Computed values

DD-PBE0 on HSE06 geometries predicts that Ni on Mg's site in MgO (space group Fm-3m) (charge -1, spin 1/2, about D2h symmetry) has a total magnesium spin population of -0.01 electrons, a total nickel spin population of 0.96 electrons and a total oxygen spin population of 0.05 electrons.